Computed values

Ag1 Al2 Cu4 Ni1 in Pm was studied in PBEsol, where its volume equals 13 Å³/atom.